compound	space group	method	states at Fermi level with spin-orbit coupling [per eV per atom]
hexagonal Al4 La3 Sn2	No. 189	r2SCAN	0.27